DFT results

Q: What does DFT-PBEsol give for nickel orthotitanate (#227)?
A: The average electron effective mass is 2.58 m₀.